DFT results

Cs2AuH5 (I4mm) by PET-OMat-S (machine-learned potential) → stiffness matrix element C44 4.87 GPa, isotropic Poisson ratio (VRH) 0.310, longitudinal wave velocity of the polycrystalline aggregate 1.999 km s⁻¹, polycrystalline transverse sound velocity 1.050 km s⁻¹, ΘD (elastic) 121.4 K
Mn3Ni (Pm-3m) by PBEsol (remark: doubtful) → stiffness matrix element C44 220.1 GPa, isotropic Poisson ratio (VRH) 0.271, longitudinal wave velocity of the polycrystalline aggregate 7.534 km s⁻¹, polycrystalline transverse sound velocity 4.221 km s⁻¹, ΘD (elastic) 643.6 K
KLi2Sb (R3m) by PET-OMat-S (machine-learned potential) → stiffness matrix element C44 2.51 GPa, isotropic Poisson ratio (VRH) 0.255
Ti2TaRh (P4/mmm) by PET-OMat-S (machine-learned potential) → stiffness matrix element C44 81.77 GPa, isotropic Poisson ratio (VRH) 0.390